First-principles data

Q: What does r2SCAN meta-GGA give for TeSeO4 in Ima2, No. 46?
A: The shear modulus is 22 GPa and the Young's modulus is 55 GPa.

Q: What does r2SCAN+rVV10 give for CaLaYPo4 in Cm, No. 8?
A: The shear modulus is 18 GPa and the Young's modulus is 44 GPa.

Q: What does r2SCAN meta-GGA give for lithium iron arsenide in P4/nmm, No. 129?
A: The shear modulus is 36 GPa and the Young's modulus is 87 GPa.

Q: What does r2SCAN meta-GGA give for paracelsian-type SrGa2Si2O8?
A: The shear modulus is 36 GPa and the Young's modulus is 92 GPa.

Task: estimate the r2SCAN+rVV10 result for the sodium lanthanum bismuth selenide Na3LaBi2Se6 in C2/m, No. 12.
Answer: shear modulus 24 GPa and Young's modulus 60 GPa

Q: What does r2SCAN meta-GGA give for BaSn2 intermetallic in R-3m, No. 166?
A: The shear modulus is 24 GPa and the Young's modulus is 59 GPa.

Q: What does r2SCAN+U give for Cu4Mn3FeIn8O20 in Pmm2, No. 25?
A: The shear modulus is 45 GPa and the Young's modulus is 123 GPa.

Q: What does r2SCAN meta-GGA give for ZrNbO4 in P-1?
A: The shear modulus is 89 GPa and the Young's modulus is 235 GPa.

Q: What does r2SCAN+U+rVV10 give for manganous ferrite in R3m, No. 160?
A: The shear modulus is 43 GPa and the Young's modulus is 115 GPa.

Q: What does r2SCAN+U give for Mg11Mn7Fe2GaRhGe8O40 in R3m, No. 160?
A: The shear modulus is 88 GPa and the Young's modulus is 226 GPa.

Q: What does r2SCAN+U give for Li2V(PO4)F2 in Pnma?
A: The shear modulus is 41 GPa and the Young's modulus is 102 GPa.

Q: What does r2SCAN+U+rVV10 give for caesium manganese bromide in P63/mmc, No. 194?
A: The shear modulus is 8 GPa and the Young's modulus is 21 GPa.

Q: What does r2SCAN+U give for the molybdenum oxide Mo9O26 in P2/c, No. 13?
A: The shear modulus is 50 GPa and the Young's modulus is 128 GPa.

Task: estimate the r2SCAN meta-GGA result for the palladium arsenide PdAs4 in P21/c, No. 14.
Answer: shear modulus 33 GPa and Young's modulus 87 GPa

Q: What does r2SCAN meta-GGA give for the iron titanium nitride Fe3Ti2N3 in I4/mmm, No. 139?
A: The shear modulus is 112 GPa and the Young's modulus is 267 GPa.

Task: estimate the r2SCAN meta-GGA result for TiCrGe in P4/nmm.
Answer: shear modulus 68 GPa and Young's modulus 172 GPa